Computed values

With PBEsol on HSE06 geometries, we obtain for the Ta-O pair (Ta<sub>Zr</sub>–O<sub>i</sub>) in baddeleyite (zirconium(IV) oxide) (charge 0, spin 1/2, about C1 symmetry, nucleus: Zr with 8 O at 2.08 to 2.36 Å, 2.11 Å from the atom with the most spin) (remark: this charge is never the stable one; the isotropic part lacks core polarization) a Zr-91 spin-dipolar hyperfine constant A<sub>dip</sub> (A∥ = A<sub>iso</sub> + 2A_dip) of 0.32 MHz.